Calculated properties

At the r2SCAN+rVV10 level, the reaction H2O → OH* + H* (dissociative adsorption) on GaN(101̄0) surface without adsorbates (0.99 nm² supercell) shows a ΔE_ZPE of the product state, referenced to the separated reactants of 0.10 eV.
At the r2SCAN+rVV10 level, the etch step (*Si)(*SiH)SiI2 + I2(g) → (*Si)SiI3 + *SiHI (I2 breaking the Si-Si chain bond; once the site has reacted with 1 HI) on Si(110), with one H on each top Si atom (1.25 nm² cell) (remark: other bonds change too) shows a vibrational zero-point correction to the product energy with respect to the infinitely separated reactants of 0.03 eV.